DFT results

- amorphous In-Ga-Zn oxide (In:Ga:Zn = 5:1:3), Zn atom (bonded to 4 O; 2.63 Å from the defect) at an O vacancy (charge +2; the missing O was bonded to 2 In and 2 Zn; nearest metals Zn at 2.4 Å, In at 2.6 Å, Zn at 2.6 Å, In at 2.7 Å and In at 3.3 Å): LAK on r2SCAN geometries (remark: such values missed their lab check; a learned potential made the glass; includes a lasting rearrangement of the glass) QCC C_Q for Zn-67 26.3 MHz
- non-crystalline Ga-Zn oxide of metal composition Ga:Zn = 1:1, Zn atom (bonded to 4 O at 1.91 to 2.05 Å), defect-free, quenched sample 7: HSE06 on r2SCAN geometries (remark: such values missed their lab check; a learned potential made the glass) QCC C_Q for Zn-67 17.6 MHz
- non-crystalline Ga-Zn oxide of metal composition Ga:Zn = 1:5, Zn atom (bonded to 3 O at 1.81 to 2.04 Å), defect-free, quenched sample 7: HSE06 on r2SCAN geometries (remark: such values missed their lab check; a learned potential made the glass) QCC C_Q for Zn-67 49.5 MHz
- a-InGaZnO4 cooled at a rate of 3 × 10¹² K/s, Zn atom (bonded to 4 O; to 5 O without the defect; 2.31 Å from the defect) at an O vacancy with one H 2.2 Å away (charge -1; as H on metal; the missing O was bonded to 1 In, 1 Ga and 2 Zn; the metals nearest to the vacant site are Ga at 1.7 Å, Zn at 1.8 Å, Zn at 2.3 Å, In at 2.4 Å and Zn at 2.9 Å): r2SCAN (remark: such values missed their lab check; a learned potential made the glass; metals trap two of the electrons, and in HSE06 such forms are almost never as stable as charge +1) QCC C_Q for Zn-67 22.1 MHz, quadrupole asymmetry parameter η 0.56
- non-crystalline Ga-Zn oxide of metal composition Ga:Zn = 1:2, Zn atom (bonded to 4 O; 3.45 Å from the defect) at an O vacancy holding one H (charge +1; as H on metal; the missing O was bonded to 1 Ga and 3 Zn; nearest metals Ga at 1.8 Å, Zn at 2.3 Å, Zn at 2.4 Å, Zn at 2.5 Å and Zn at 3.6 Å): LAK on r2SCAN geometries (remark: such values missed their lab check; a learned potential made the glass) QCC C_Q for Zn-67 3.7 MHz
- non-crystalline In-Zn oxide of metal composition In:Zn = 1:5, Zn atom (bonded to 4 O at 1.94 to 2.04 Å), defect-free, quenched sample 4: r2SCAN (remark: such values missed their lab check; a learned potential made the glass) QCC C_Q for Zn-67 -8.5 MHz, quadrupole asymmetry parameter η 0.87
- amorphous multicomponent oxide with In, Ga and Zn cations in a mole ratio of 1:1:2, Zn atom (bonded to 4 O at 1.89 to 2.14 Å), defect-free, quenched sample 8: r2SCAN (remark: such values missed their lab check; a learned potential made the glass) QCC C_Q for Zn-67 27.3 MHz, quadrupole asymmetry parameter η 0.44
- non-crystalline In-Zn oxide of metal composition In:Zn = 5:1, Zn atom (bonded to 4 O; 3.56 Å from the defect) at an O vacancy (charge +2; the missing O was bonded to 4 In; nearest metals In at 1.8 Å, In at 2.4 Å, In at 2.9 Å, In at 3.0 Å and Zn at 3.2 Å): HSE06 on r2SCAN geometries (remark: such values missed their lab check; a learned potential made the glass) QCC C_Q for Zn-67 13.2 MHz